{"compound": "TiTaC2", "space_group": "I41/amd", "system": "Si replacing C (Si_C), site fraction 1/16", "method": "LDA", "remark": "doubtful: it includes the strain energy of another functional's geometry", "substitution energy [eV]": 3.67}
{"compound": "niobium(II) sulfide", "space_group": "P-3m1", "system": "B replacing S (B_S), site fraction 1/18", "method": "HSE06", "remark": "doubtful", "substitution energy [eV]": 1.10}
{"compound": "Sc2Rh3Sn2", "space_group": "R3m", "system": "Si replacing Sn (Si_Sn) (11-fold site), site fraction 1/8", "method": "PET-OMat-S (machine-learned potential)", "substitution energy [eV]": 0.18}
{"compound": "CaAgBi", "space_group": "Cmc21", "system": "Mg substituting for Ag, 1 in 8", "method": "PBEsol", "substitution energy [eV]": 0.36}
{"compound": "Sr3NBi", "space_group": "P63/mmc", "system": "S replacing N (S_N), site fraction 1/6", "method": "r2SCAN", "remark": "doubtful", "substitution energy [eV]": -1.31}
{"compound": "ZrAuAl2", "space_group": "P4/mmm", "system": "Pt replacing Au (Pt_Au), site fraction 1/8", "method": "HSE06", "substitution energy [eV]": -1.11}
{"compound": "InGaN2", "space_group": "Pc", "system": "C substituting for N (site 3 of 4), 1 in 16", "method": "HSE06", "substitution energy [eV]": 3.57}
{"compound": "Ba4Sb3", "space_group": "I-43d", "system": "Cs replacing Ba (Cs_Ba), site fraction 1/16", "method": "LDA", "remark": "doubtful: it includes the strain energy of another functional's geometry", "substitution energy [eV]": 1.93}
{"compound": "lithium manganese borate", "space_group": "P-6", "system": "Zn replacing Li (Zn_Li), site fraction 1/6", "method": "r2SCAN", "remark": "not the ground state", "substitution energy [eV]": 4.07}
{"compound": "CrPt6Au", "space_group": "P4/mmm", "system": "Ga replacing Au (Ga_Au), site fraction 1/4", "method": "PBEsol", "substitution energy [eV]": -1.80}
{"compound": "MnAu2Ga", "space_group": "Fm-3m", "system": "Cd replacing Ga (Cd_Ga), site fraction 1/8", "method": "r2SCAN", "substitution energy [eV]": -0.14}
{"compound": "YTlSSe", "space_group": "P63mc", "system": "Te substituting for Se, 1 in 8", "method": "MS1", "remark": "doubtful: it includes the strain energy of another functional's geometry", "substitution energy [eV]": 0.80}
{"compound": "Bi4Ta2O11", "space_group": "P-1", "system": "S substituting for O (site 4 of 11), 1 in 22", "method": "r2SCAN", "substitution energy [eV]": 2.80}
{"compound": "Pt4GaSi", "space_group": "P4/mmm", "system": "Ge replacing Ga (Ge_Ga), site fraction 1/4", "method": "r2SCAN+SOC", "substitution energy [eV]": 0.61}
{"compound": "Ti2Pt2NiCuAl2", "space_group": "P-4m2", "system": "Mn replacing Cu (Mn_Cu), site fraction 1/4", "method": "PBEsol", "substitution energy [eV]": -0.15}
{"compound": "A15 V3Pd", "space_group": "Pm-3n", "system": "Si substituting for V, 1 in 24", "method": "PBEsol", "substitution energy [eV]": -1.01}